With r²SCAN, we obtain for Ba<sub>3</sub>Ca<sub>3</sub>Sr<sub>2</sub>Ta<sub>4</sub>O<sub>18</sub> (P-6) (remark: doubtful: the cell and its end members may not have kept one structure) a mixing energy relative to Ba<sub>3</sub>SrTa<sub>2</sub>O<sub>9</sub> and Ca<sub>3</sub>SrTa<sub>2</sub>O<sub>9</sub> in the P63/m structure of 33.63 meV atom⁻¹.

With GGA-PBEsol, we obtain for Ba5CaSr2Ta4O18 (P-6) (remark: doubtful: the cell and its end members may not have kept one structure) a mixing energy relative to Ba<sub>3</sub>SrTa<sub>2</sub>O<sub>9</sub> and Ca<sub>3</sub>SrTa<sub>2</sub>O<sub>9</sub> in the P63/m structure of 30.93 meV atom⁻¹.